Calculations on ordered Hg0.5Cd0.5Se (I-42d, tetragonal) with HSE06+D3 yield a mean atomic volume of 27.9 A^3/atom.
Calculations on YFeCo4 (F-43m, cubic) with revTPSS yield a mean atomic volume of 13.1 A^3/atom.
Calculations on CaVO3 (P21) with r2SCAN meta-GGA yield a mean atomic volume of 15.1 A^3/atom.
With r2SCAN meta-GGA, we obtain for CuZn2AlTe4 (I-42m) a mean atomic volume of 28.0 A^3/atom.
With spin-polarised G0W0 from HSE06, we obtain for CuCd4O5 (I4/m, tetragonal) (start: HSE06) a HSE06+G0W0 offset of the lowest empty d level above the conduction band minimum of 2.10 eV.
With r2SCAN+rVV10, we obtain for orthorhombic tellurium hexafluoride a magnetic moment per atom of 0.00 Bohr magnetons per atom.
With r2SCAN+U, we obtain for Mn2F5 (C2/m, monoclinic) a magnetic moment per atom of 0.00 Bohr magnetons per atom.
Calculations on Co2RhZn2 (I4/mmm, tetragonal) with optB86b-vdW yield a volumetric mass density of 9.46 g/cm^3, an energy above the lowest-energy combination of other phases of 91 meV per atom and a N(E_F) of 0.65 per eV per atom.
With r2SCANh, we obtain for NH4CdCl3-type strontium hafnium selenide a magnetic moment per atom of 0.00 Bohr magnetons per atom.
With r2SCAN meta-GGA, we obtain for MnPd2Al6 (I4/mmm) a theoretical band gap of 0.00 eV.
With r2SCAN+U, we obtain for ZnSc2CrO6 (P-1) a mean atomic volume of 11.0 A^3/atom.
With r2SCAN meta-GGA, we obtain for Co7Ge (Im-3m, cubic) an energy above the lowest-energy combination of other phases of 20 meV per atom and a N(E_F) of 0.78 per eV per atom.
Calculations on the (011) surface plane of La2MgGeO6 (P-1, triclinic) with r2SCAN meta-GGA yield a specific surface energy of 1.23 J/m2.
Calculations on the (111) surface of Fe4Rh3Ir9 (P4/mmm) with r2SCAN meta-GGA yield a specific surface energy of 2.92 J/m2.
Calculations on Mn2VO(PO4)2 (I4cm, tetragonal) with r2SCAN+U+rVV10 yield a formation enthalpy of -2.40 eV atom⁻¹.
Calculations on TcAg2Zn (P-3m1, trigonal) with r2SCAN meta-GGA yield a mean atomic volume of 15.6 A^3/atom.
Calculations on YCo5 (P6/mmm) with r2SCAN meta-GGA yield a μ_0M (r2SCAN) of 1.11 T, a self-consistent r2SCAN anisotropy field of 15.3 T, a theoretical maximum BH product from self-consistent r2SCAN calculations of 247 kJ/m³ and a magnetic hardness parameter κ (self-consistent r2SCAN) of 2.62.
With r2SCAN+U, we obtain for the (101) surface plane of cuprous ferrite (P4_12_12, tetragonal) a specific surface energy of 1.08 J/m2.
With r2SCAN+rVV10, we obtain for the (112) surface plane of TiMoCo2Si2 (I-42d, tetragonal) (spin-restricted) (remark: may be polar) a specific surface energy of 2.78 J/m2.
With r2SCAN+rVV10, we obtain for MoTe (P63/m) a mean atomic volume of 27.2 A^3/atom.
With r2SCAN+U, we obtain for FeVO3 (R32, rhombohedral) a mean atomic volume of 10.2 A^3/atom.
Calculations on CaMnO2 (Amm2, orthorhombic) with r2SCAN meta-GGA yield a magnetic moment per atom of 0.00 Bohr magnetons per atom.
With HSE06 hybrid DFT, we obtain for ZnBeSiO4 (I2_12_12_1, orthorhombic) a theoretical E_g^dir of 6.06 eV, a volumetric mass density of 4.12 g/cm^3 and an energy above the lowest-energy combination of other phases of 83 meV per atom.
Calculations on Zn3AlAs3 (P3m1, trigonal) with r2SCAN+rVV10 yield a mean atomic volume of 20.7 A^3/atom.